Computed values

[r²SCAN] Ru at the Σ11 (113)[1-10] symmetric tilt grain boundary in fcc Cu, substituting for Cu 1.2 Å from the boundary plane, one solute atom per 0.85 nm² (remark: this method missed its lab check): segregation energy from a substitutional site in bulk Cu (negative if bound) = 0.13 eV
[r²SCAN] Cl at the coincidence interface of Cu(111) with Ta-terminated rock-salt TaN(111), one solute atom per 0.72 nm², matched at 13:9 surface cells, rotated by 13.9°, TaN strained by -2.3% and -2.3% (remark: not checked against measurements; an idealized interface, with no sites tried inside the TaN; the partner has distorted): segregation energy from a substitutional site in bulk Cu (negative if bound) (most stable site) = -0.48 eV
[r²SCAN] Mn at the Cu(111)/TiN(111) coincidence interface with N-terminated TiN, on the most loosely packed Cu site, 0.66 nm²/solute, 4:3 matched surface cells, rotated 30°, TiN strained by -2.4%/-2.4% (remark: not checked against measurements; an idealized interface, with no sites tried inside the TiN): segregation energy from a substitutional site in bulk Cu (negative if bound) = -0.03 eV
[PBEsol] Cr segregant at the O-terminated Cu(111)/α-Al2O3(0001) coincidence interface, Γ = 1/0.72 atoms/nm², 13:4 interface supercell, twisted by 13.9°, Al2O3 lattice strained -4.2% and -4.2% (remark: not checked against measurements; an idealized interface, with no sites tried inside the Al2O3; a lower, rearranged form isn't counted): segregation energy from a substitutional site in bulk Cu (negative if bound) (most stable site) = -3.41 eV
[r²SCAN] Ru at the coincidence interface of Cu(111) with Ru(0001), substituting on the most open Cu site, one solute atom per 0.72 nm², matched at 13:12 surface cells, rotated by 16.1°, Ru strained by -2.7% and -2.7% (remark: not checked against measurements; an idealized interface, with no sites tried inside the Ru): segregation energy from a substitutional site in bulk Cu (negative if bound) = -0.35 eV
[r²SCAN] Mo at the coincidence interface of Cu(111) with β-Si3N4(0001), substituting on the most open Cu site, one solute atom per 0.50 nm², matched at 9:1 surface cells, rotated by 0°, Si3N4 strained by -0.3% and -0.3% (remark: not checked against measurements; an idealized interface, with no sites tried inside the Si3N4; the solute relaxes over 1 Å off that site): segregation energy from a substitutional site in bulk Cu (negative if bound) = 0.06 eV